We ran PBEsol on r²SCAN+rVV10 geometries on a free-standing (100) film of 6 cation layers cut from polar orthorhombic (Pca21) Hf0.5Zr0.5O2 (polar axis c, Hf and Zr in alternate planes, 1×2 cell, bare, doped with 1 Ca for Hf and 1 O vacancy per 51 Å² cell, dopants in the middle layers) (remark: not checked against measurements; the doped film is only metastable; includes a rearrangement of a face) and found that its solution energy per Ca, taking up rock-salt CaO and giving off monoclinic HfO2 is 1.039 eV per Ca.